* CuIn2AsTe2 [I-4m2]: PET-OMAD-S (machine-learned potential) average volume per atom 29.3 Å³ per atom
* Zr2Ti2GeSi [P4mm], under biaxial strain of +2% in the (001) plane: rVV10 average volume per atom 18.7 Å³ per atom